Calculated properties

monoclinic GeSi₄ (Cm, no. 8), neutral point defect v_Ge (site 2 of 2), 30-atom cell by DFT (LDA) -> calculated E_LUMO − E_HOMO 0.000 eV
rhombohedral TiVO₃ (R3c, no. 161), neutral point defect Ti_V, 40-atom cell by DFT-PBEsol (remark: not the ground state; doubtful: the moment doesn't fit the electron count, so bands are partly filled on this k-mesh) -> calculated E_LUMO − E_HOMO 0.000 eV
monoclinic In₅GaAlN₇ (Cm, no. 8), point defect As_N (site 2 of 7), 1 in 21 by DFT-PBE -> calculated E_LUMO − E_HOMO 0.000 eV
trigonal GaAlPSb (P3m1, no. 156) by PBE+D3(BJ) -> calculated E_LUMO − E_HOMO 0.000 eV